Calculated properties

* trigonal Ga3Se2S [#156]: HSE06+D3 calculated E_g 1.99 eV
* orthorhombic CoMoSi [#62]: PET-OMat-S (machine-learned potential) Hill-averaged shear modulus G_H 114.4 GPa, Young's modulus (Voigt–Reuss–Hill average) 294.7 GPa, VRH Poisson's ratio 0.288, speed of sound (longitudinal, polycrystalline) 6.917 km/s, speed of sound (shear waves, polycrystal) 3.773 km/s, elastic-constant Debye temperature T_D 538.3 K
* orthorhombic BTe [#42], strained +3.38% in shear between [010] and [100]: GLLB-SC calculated E_g 1.96 eV
* Se3S [C2], C2 order with 50% unlike pairs: rev-vdW-DF2 mean atomic volume 27.4 A^3/atom
* YRh2GeP [I4mm]: vdW-DF2 (remark: doubtful: it includes the strain energy of another functional's geometry) formation energy from the elements -0.69 eV atom⁻¹
* RbAlP [C2/m], -1.6% uniaxial strain along [010]: r²SCAN calculated direct gap E_g,dir 1.454 eV
* SeO2 [Pmc21], +0.75% biaxial strain in the (100) plane: rev-vdW-DF2 (remark: doubtful: it relaxed to a cell whose proportions differ from the given one's by over 8%) onset energy of strong light absorption (abs. coeff. 10/μm) 3.813 eV, reflectivity at 589 nm 16.40 %, index of refraction at 589 nm 2.361, imaginary refractive index (589 nm) 0.000, index of refraction at 193 nm 1.754, imaginary refractive index (193 nm) 1.573; vs experimental value: unstrained SeO2 (P42/mbc): refractive index = 1.76 (at 589 nm)
* monoclinic HfCu2SSe2 [#12]: GGA-PBEsol mean atomic volume 19.5 A^3/atom
* hexagonal Al3NiNb2 [#194], +2.4% (10-10) biaxial strain: MACE-MPA-0 (machine-learned potential) elastic strain energy 16.39 meV/atom, mean in-plane stress σ_∥ (positive = tensile) 6.898 GPa
* monoclinic NiPdTi2Si4 [#6], uniaxially strained by -1.2% along [010]: GGA-PBEsol density of electronic states g(E) within roughly 0.2 eV on either side of the Fermi level 0.399 states/eV per atom, elastic strain energy 1.070 meV/atom, uniaxial normal stress (compression negative) -2.043 GPa
* SrCu2GeSb2 [P-3m1], +1% biaxial strain in the (0001) plane: r²SCAN mean atomic volume 22.9 A^3/atom
* tetragonal Nb2ZnLaO7Cl [#123]: GGA-PBEsol mean atomic volume 14.6 A^3/atom
* La3Co2NiSn3 [P-62m]: MACE-MPA-0 (machine-learned potential) mean atomic volume 21.8 A^3/atom
* hexagonal neptunium nitride [#194]: HSE (remark: doubtful) mean atomic volume 16.2 A^3/atom
* orthorhombic Pd2Co20FeMn [#38]: GGA-PBEsol mean atomic volume 10.9 A^3/atom
* tetragonal Al5Mn2Mg [#139]: PBEsol+DMFT maximum long-time d-shell magnetic moment in the paramagnetic phase 2.153 Bohr magnetons, highest instantaneous on-site magnetic moment of the d electrons 2.697 Bohr magnetons
* orthorhombic NbCa3N3 [#63]: vdW-DF-cx directionally averaged hole effective mass (harmonic mean) 0.498 m_e
* cubic tungsten(VI) oxide, at p = 20 GPa: HSE calculated direct gap E_g,dir 2.981 eV; vs experimental value: WO3 (P21/c) at ambient pressure: smallest direct gap = 3.5 eV (direct optical gap, photoelectrochemical)
* monoclinic VCsAs2O7 [#5], (010) biaxial strain, ε_∥ = +4.5%, ε_⊥ = 0: CAM-B3LYP largest local magnetic moment (spin contribution) 1.868 Bohr magnetons
* rhombohedral Ga4B3As7 [#160], -2% (0001) biaxial strain: evGW0@r2SCAN calculated direct gap E_g,dir 1.265 eV
* tetragonal PtAg3Co3Rh [#115]: MACE-MPA-0 (machine-learned potential) (remark: without LO-TO splitting) highest phonon wavenumber at q = 0 (without LO–TO splitting) 199 cm-1
* Co4AgIr [P4/mmm]: PET-OMat-S (machine-learned potential) (remark: without LO-TO splitting) highest phonon wavenumber at q = 0 (without LO–TO splitting) 245 cm-1
* HfZrVS6 [Cm], spins ferromagnetic: rVV10 mean atomic volume 21.3 A^3/atom
* orthorhombic zirconium trisulfide [#63], at p = 4.5 GPa: GFN1-xTB (tight binding) (remark: doubtful: it relaxed to a cell whose proportions differ from the given one's by over 8%) calculated direct gap E_g,dir 0.854 eV; vs experimental value: ZrS3 (ZrSe3 type, P21/m) at ambient pressure: smallest direct gap = 2.57 eV (single crystal, E perpendicular to b, optical absorption)